At the PET-OMat-S (machine-learned potential) level, orthorhombic Ag3Pd (Cmmm, No. 65) shows a volume of 17.1 Å³/atom.